DFT results

At the r²SCAN level, cubic In$_{2}$O$_{3}$ (Ia-3) doped with 1.9×10²¹ cm⁻³ Ce (6.25% of the In sites) (ordered array of neutral impurities, 6 nearest-neighbor O, pure host's r2SCAN lattice, local symmetry 2, spin-orbit coupling neglected) (remark: not checked against measurements; another form is close in energy, and other methods may prefer it; dopant states pin the Fermi level, so the carrier count is an estimate) shows a mean energy of the lowest majority-spin Ce f level in the conduction band (above the valence band edge) of 2.94 eV, a bottom of the lowest majority-spin Ce f level in the conduction band (above the valence band edge) of 2.92 eV, a top of the lowest majority-spin Ce f level in the conduction band (above the valence band edge) of 2.95 eV, a filling of the lowest majority-spin Ce f level in the conduction band of 66 % and a share on Ce of the lowest majority-spin Ce f level in the conduction band of 97 %.